DFT results

Q: What does DFT-LDA give for tetragonal Ir5Rh4Co in P4/mmm?
A: The density of states within about 0.4 eV of the Fermi level is 1.244 states/eV per atom, the spin polarisation near the Fermi level is -2.36 % and the largest spin moment on one atom is 1.025 μB.

Task: estimate the r2SCAN meta-GGA result for Ba2Ag3ZnAl4 in P-4m2.
Answer: density of states within about 0.4 eV of the Fermi level 0.557 states/eV per atom

Q: What does optB88-vdW give for hexagonal HfZrCGe in P-6m2?
A: The density of states within about 0.4 eV of the Fermi level is 0.367 states/eV per atom.

Q: What does DFT-LDA give for neutral antisite tantalum on the tungsten sublattice in trigonal TaWMo3N5 in P3m1 (calculated in a cell of 40 atoms)?
A: The density of states within about 0.4 eV of the Fermi level is 0.455 states/eV per atom.

Task: estimate the mBEEF result for tetragonal Y3Si2 in P4/mbm.
Answer: density of states within about 0.4 eV of the Fermi level 0.732 states/eV per atom

Q: What does DFT (PBEsol) give for a molybdenum atom occupying a silicon lattice site (12-fold site) in C49-TiSi2 (25% Mo doping)?
A: The density of states within about 0.4 eV of the Fermi level is 0.507 states/eV per atom.

Task: estimate the r²SCAN-L result for Pb substituting for Al in LaAg3Al2 in P6/mmm (1 in 12).
Answer: density of states within about 0.4 eV of the Fermi level 0.597 states/eV per atom

Q: What does PBEsol+SOC give for a zinc atom occupying an aluminum lattice site in cubic Ir7Al in Fm-3m (1 of 4 replaced) (remark: doubtful)?
A: The density of states within about 0.4 eV of the Fermi level is 0.832 states/eV per atom.

Q: What does HSE06 hybrid DFT give for Hf4GeC2P in P-6m2?
A: The density of states within about 0.4 eV of the Fermi level is 0.249 states/eV per atom.

Task: estimate the DFT (PBEsol) result for S substituting for N (next to 1 Hf and 5 Zr) in HfZr3N2 in Amm2 (1 in 8).
Answer: density of states within about 0.4 eV of the Fermi level 0.472 states/eV per atom

Q: What does r2SCAN meta-GGA give for a neutral vacant hafnium site (next to 2 C and 1 N) in monoclinic Hf8C3N2 in C2/m (calculated in a cell of 26 atoms)?
A: The density of states within about 0.4 eV of the Fermi level is 0.356 states/eV per atom.

Task: estimate the optB88-vdW result for BaCuMnSe3 in Cmcm.
Answer: density of states within about 0.4 eV of the Fermi level 0.452 states/eV per atom, spin polarisation near the Fermi level 72.00 % and largest spin moment on one atom 3.957 μB

Task: estimate the DFT (PBEsol) result for a neutral vacant calcium site in monoclinic CaSb3 in C2/m (calculated in a cell of 32 atoms).
Answer: density of states within about 0.4 eV of the Fermi level 0.330 states/eV per atom

Q: What does DFT (PBEsol) give for a neutral vacant sulfur site in rhombohedral Co3Sn2S2 in R-3m (calculated in a cell of 28 atoms)?
A: The density of states within about 0.4 eV of the Fermi level is 0.611 states/eV per atom, the spin polarisation near the Fermi level is 5.20 %, the net spin moment of the cell is 3.683 μB and the largest spin moment on one atom is 0.659 μB.

Q: What does DFT-LDA give for hexagonal Ru7Rh5 in P-6m2?
A: The density of states within about 0.4 eV of the Fermi level is 1.029 states/eV per atom.

Task: estimate the HSE06 hybrid DFT result for a neutral vacant scandium site in cubic Sc3ZrO in Pm-3m (calculated in a cell of 40 atoms).
Answer: density of states within about 0.4 eV of the Fermi level 1.081 states/eV per atom

Task: estimate the r2SCAN meta-GGA result for a nitrogen atom occupying a boron lattice site (next to 6 B) in rhombohedral B13C2 in R-3m (7.69% N doping).
Answer: density of states within about 0.4 eV of the Fermi level 0.081 states/eV per atom

Q: What does r²SCAN+SOC give for Mg2TaPd9 in P4/mmm?
A: The density of states within about 0.4 eV of the Fermi level is 0.657 states/eV per atom.

Task: estimate the rMS-RPBEl result for a neutral vacant gold site in orthorhombic Sr2AuGe3 in Fmmm (calculated in a cell of 24 atoms).
Answer: density of states within about 0.4 eV of the Fermi level 0.293 states/eV per atom

Task: estimate the DFT (PBEsol) result for a neutral vacant gallium site in hexagonal V3GaC2 in P6_3/mmc (calculated in a cell of 48 atoms).
Answer: density of states within about 0.4 eV of the Fermi level 0.555 states/eV per atom

Task: estimate the vdW-DF2 result for monoclinic MoRuRhCo in Pm.
Answer: density of states within about 0.4 eV of the Fermi level 0.827 states/eV per atom

Q: What does OFR2 give for neutral antisite iron on the molybdenum sublattice in tetragonal MoFe4 in I4/m (calculated in a cell of 25 atoms) (remark: doubtful)?
A: The density of states within about 0.4 eV of the Fermi level is 0.678 states/eV per atom, the spin polarisation near the Fermi level is 10.31 %, the net spin moment of the cell is 44.66 μB and the largest spin moment on one atom is 2.310 μB.

Q: What does mBEEF give for Ru substituting for Al in B2 RhAl in Pm-3m (3.12% Ru)?
A: The density of states within about 0.4 eV of the Fermi level is 0.339 states/eV per atom.

Task: estimate the r2SCAN meta-GGA result for a neutral vacant germanium site in hexagonal Fe6Ge2P in P-62m (calculated in a cell of 27 atoms).
Answer: density of states within about 0.4 eV of the Fermi level 0.507 states/eV per atom, spin polarisation near the Fermi level -56.24 %, net spin moment of the cell 39.5 μB and largest spin moment on one atom 2.730 μB